Simulation summary

Magnesium at an interstitial site in aluminum antimonide (AlSb) was studied in HSE06 (remark: the guest may have taken a host atom's site), where its nearest-neighbour distance d_NN of Mg (neighbour: Sb), charge 0 equals 2.64 Å.